| compound | symmetry | case | method | density of states within about 0.4 eV of the Fermi energy [states/eV per atom] |
|---|---|---|---|---|
| ZrTiVN3 | P-3m1, no. 164 | ordered, space group P-3m1, 0% unlike pairs | rSCAN | 0.534 |
| Nb4C3N | Fmm2, no. 42 | - | LAK | 0.613 |
| InBN2 | P-6m2 | - | rev-vdW-DF2 | 0.306 |
| HfTi2W3N6 | P3m1 | +2% biaxial strain in the (0001) plane | vdW-DF | 0.409 |